Calculated properties

| Crystal | Space group | Functional | Result |
|---|---|---|---|
| Hf3Ti3Sn | P6_3/m, No. 176 | DFT-r2SCAN | states at Fermi level with spin-orbit coupling 0.78 per eV per atom |
| Sc4Pt3Ag | R-3m, No. 166 | DFT-r2SCAN | states at Fermi level with spin-orbit coupling 0.51 per eV per atom |
| Ag4Au4Bi | I4/mmm, No. 139 | DFT-r2SCAN | states at Fermi level with spin-orbit coupling 0.31 per eV per atom |
| Pd5PtSn4 | Immm | DFT-r2SCAN | states at Fermi level with spin-orbit coupling 0.28 per eV per atom |
| LiAcMgPt2 | I-4m2, No. 119 | DFT-r2SCAN | states at Fermi level with spin-orbit coupling 0.38 per eV per atom |
| CrPt2Zn | I4/mmm | DFT-r2SCAN | states at Fermi level with spin-orbit coupling 0.53 per eV per atom; cohesive energy with spin-orbit coupling 4.31 eV/atom |
| Ba2PdPt3Al4 | P-4m2, No. 115 | DFT-r2SCAN | states at Fermi level with spin-orbit coupling 0.54 per eV per atom |
| V2Pd9Bi | P4/mmm, No. 123 | DFT-r2SCAN | states at Fermi level with spin-orbit coupling 0.65 per eV per atom |
| Pd6Cu5Te | Immm, No. 71 | DFT-r2SCAN | states at Fermi level with spin-orbit coupling 0.32 per eV per atom |
| PdTa4S8 | P63/mmc | DFT-r2SCAN | states at Fermi level with spin-orbit coupling 0.47 per eV per atom |
| Rh5Ir6Zn | Immm, No. 71 | DFT-r2SCAN | states at Fermi level with spin-orbit coupling 1.09 per eV per atom; cohesive energy with spin-orbit coupling 5.55 eV/atom |
| TaNiGe | P4/nmm, No. 129 | DFT-r2SCAN | states at Fermi level with spin-orbit coupling 0.41 per eV per atom |
| Sr2MnPt4Ga3 | P-4m2, No. 115 | DFT-r2SCAN | states at Fermi level with spin-orbit coupling 0.41 per eV per atom |
| HfCrSi | P4/nmm, No. 129 | DFT-r2SCAN | states at Fermi level with spin-orbit coupling 0.41 per eV per atom; cohesive energy with spin-orbit coupling 5.33 eV/atom |
| Hf2SnP | R3m | DFT-r2SCAN | states at Fermi level with spin-orbit coupling 0.32 per eV per atom |
| La5Au3 | P6_3/mcm, No. 193 | DFT-r2SCAN | states at Fermi level with spin-orbit coupling 0.96 per eV per atom |
| Hf2AuAl2 | P4/mbm | DFT-r2SCAN | states at Fermi level with spin-orbit coupling 0.24 per eV per atom |
| La2AgTe4 | P2_1/m, No. 11 | r²SCAN+rVV10 | states at Fermi level with spin-orbit coupling 0.11 per eV per atom |
| Pd5Cu2Te | I4/mmm | DFT-r2SCAN | states at Fermi level with spin-orbit coupling 0.35 per eV per atom |
| Ag6AuBi | P4/mmm, No. 123 | DFT-r2SCAN | states at Fermi level with spin-orbit coupling 0.30 per eV per atom |
| CeAu4Cd2 | I4/mmm, No. 139 | DFT-r2SCAN | states at Fermi level with spin-orbit coupling 0.46 per eV per atom |
| CoAsTe | P21/c | DFT-r2SCAN | states at Fermi level with spin-orbit coupling 0.12 per eV per atom |
| CuAu6In | Amm2, No. 38 | DFT-r2SCAN | states at Fermi level with spin-orbit coupling 0.30 per eV per atom |
| La2Au4Ga3Bi | P-4m2, No. 115 | DFT-r2SCAN | states at Fermi level with spin-orbit coupling 0.45 per eV per atom |